Calculated properties

| Crystal | Space group | System | Method | Remark | Result |
|---|---|---|---|---|---|
| a-GaZnO (Ga:Zn = 2:1) | - | Ga atom (bonded to 5 O; to 4 O without the defect; 3.95 Å from the defect) at an O vacancy (charge +2; the missing O was bonded to 2 Ga and 2 Zn; nearest metals Ga at 2.1 Å, Ga at 2.3 Å, Zn at 2.4 Å, Zn at 2.7 Å and Ga at 3.6 Å) | HSE06 on r²SCAN geometries | such values missed their lab check; a learned potential made the glass; the sign means little, as η is near 1 | ⁷¹Ga C_Q 14.1 MHz |
| Al_Zn defect near the interface between amorphous Al2O3 and the amorphous InGaZn4O7 beneath it | - | layer: amorphous InGaZn4O7, distance from interface 2: 1.5 Å, bonded atoms: 4 O | HISS | one site in one model; shallow levels aren't counted | thermodynamically stable charge state for all Fermi levels in the gap of amorphous InGaZn4O7 1 e |
| gaseous NbI5 | - | name: niobium pentaiodide | CCSD(T)//ωB97X-D3(BJ) | not checked against measurements | adiabatic ionization energy (AIE) including structural rearrangement of the cation 8.08 eV |
| a-GaZnO (Ga:Zn = 1:5) | - | Ga atom (bonded to 4 O at 1.83 to 1.89 Å), pristine, quenched model 4 | r²SCAN | such values missed their lab check; a learned potential made the glass | ⁷¹Ga C_Q 15.1 MHz; EFG asymmetry parameter η 0.74 |
| amorphous SiO2 with a surface OH density of 4.1 nm⁻² | - | band of the Si-O stretch of OH bonded to Si (mixed with the motion of the slab's own bonds; the lower in wavenumber of 2 such; 4 modes per cell) at the reacting site before the step O-H* + Si(nPr)(OMe)3 → O-Si(OMe)3* + C3H8, cell area 1.5 nm² | r²SCAN+rVV10 | one small patch, and a learned potential made the glass | mean bond distance of the stretching bonds 1.621 angstrom; interatomic force constant along the bond axis, from the Cartesian Hessian 27.8 eV/Å²; portion of the band attributable to the stated motion 73 % |
| hydroxylated monoclinic ZrO2(-111), with 4.5 bridging OH per nm² | - | surface Zr atom (bonded to 6 O, and to F of the adsorbate; 1.6 Å below the adsorbate-free surface's top heavy atom) beside intact adsorbed CHF3, coverage 0.75 per nm² | PBEsol ΔSCF on r²SCAN+rVV10 geometries | its lab check passed, but had no case like this; less sure for a transition metal in a compound | E_B(Zr 3d5/2) − E_B(substrate Zr 3d5/2) -0.15 eV |
| polar orthorhombic HfO2 | Pca21 | lanthanum replacing hafnium adjacent to tantalum replacing hafnium, charge -3, spin 1/2, about C1 symmetry, nucleus: Ta with 6 O at 2.00 to 2.39 Å and 1 Hf at 2.93 Å, part of the defect and with the most spin | HSE | the electron may be partly the host's own | net unpaired spin inside the atomic Voronoi polyhedron 0.568 electrons; site-projected net spin of s character (PAW sphere) 0.093 electrons; local p-channel spin population (PAW-sphere projection) 0.001 electrons; atomic d spin population ρ_d (PAW sphere) 0.517 electrons; f-projected spin magnetization within the atom's PAW sphere 0.001 electrons |
| amorphous indium gallium zinc oxide with an atomic ratio of In:Ga:Zn = 1:4:1 | - | Ga atom (bonded to 4 O at 1.83 to 1.95 Å) (the 2nd highest in coupling of 3 such), pristine, quenched model 7 | r²SCAN | such values missed their lab check; a learned potential made the glass | ⁷¹Ga C_Q 19.3 MHz; EFG asymmetry parameter η 0.53 |